compound & case & method & remark & result \\
\hline
dried amorphous SiO2, with strained, exposed Si and 1.4 free OH per nm² & surface Si atom (bonded to 4 O; 2.3 Å below the adsorbate-free surface's top heavy atom) beside intact adsorbed TaCl5, coverage 0.69 per nm² & HSE06 ΔSCF on r²SCAN+rVV10 geometries & its lab check passed, but had no case like this; one small patch, and a learned potential made the glass; the surface is metastable, as it has a lower form; at best metastable, as a reacted form is lower; a bond of the surface opens & Si 2p3/2 XPS binding energy referred to the vacuum level of the surface before adsorption and calibrated to a single measured peak 109.62 eV; ΔBE(Si 2p3/2) vs. the substrate peak 0.77 eV \\
H–Si(100)(2×1) with one Si–H bond per dimer atom & surface Si atom (bonded to 2 Si, and to 2 F of the adsorbate; 1.1 Å above the adsorbate-free surface's top heavy atom) beside reacted SF4 (split into F2S (on Si) and 2 × F (on Si)), surface concentration Γ = 0.85 nm⁻² & r²SCAN ΔSCF on r²SCAN+rVV10 geometries & its lab check passed, but had no case like this; other products may be lower & Si 2p3/2 XPS binding energy referred to the vacuum level of the surface before adsorption and calibrated to a single measured peak 106.14 eV; ΔBE(Si 2p3/2) vs. the substrate peak 2.29 eV; Si 2p3/2 CLS in the initial-state approximation, relative to the substrate peak 1.34 eV; Si 2p3/2 core-level shift from the substrate line (final-state part only) 0.95 eV \\